compound; symmetry; method; mean distance from the Zn site to its 4 nearest neighbours [Å]
Zn8S6TeSe; Pm; DFT-r2SCAN; 2.391
C2ZnN2Se2; P21/c; r2SCAN+D3(BJ); 2.283
SnZnCu2STe3; #8; DFT-r2SCAN; 2.589
HgZn2Se2Te; #8; DFT-PBEsol; 2.513
ZnCdSn4O6; Pm; DFT-r2SCAN; 2.007
Zn6S2Se3Te; #6; DFT-r2SCAN; 2.449
Hg3Zn2S2Te3; #8; DFT-r2SCAN; 2.522
Cd4ZnS3Te2; Cm; DFT-r2SCAN; 2.559